First-principles data

Within PET-MAD-S 1.6 (machine-learned potential), Rh₂InGe₃ (No. 42) is found to have a lowest Γ-point phonon frequency excluding acoustic modes (imaginary reported as negative) of 76.31 cm^-1.